- lithium titanium nitride LiTi2N3 (space group Immm): r2SCAN cell volume per atom 9.3 A^3/atom
- tin molybdenum oxide SnMoO4 (space group P213): r2SCAN ΔH_f -1.89 eV per atom
- ordered Mg0.5Zn0.5Ru (space group I4/mmm): r2SCAN largest atomic magnetic moment 1.46 μ_B, J_s 0.58 T, absolute spin polarisation at the Fermi level 29 %, magnetic energy difference ΔE = E_other − E_FM (lowest-energy other order) 25 meV per magnetic atom
- ordered Ga0.125Al0.875Sb (space group F-43m): r2SCAN+rVV10 cell volume per atom 29.1 A^3/atom